crystal	symmetry	method	result
FeCo4Sn5	P4/mmm	SevenNet-l3i5 (machine-learned potential)	C44 37.63 GPa; ν_H 0.370; polycrystalline longitudinal elastic wave velocity v_l 3.917 km/s; S-wave velocity of the polycrystalline material 1.778 km/s; Debye characteristic temperature from elastic data 238.2 K
MgZnS2	P3m1	rMS-RPBEl	harmonic average of the effective mass of holes over crystal directions 0.558 m_0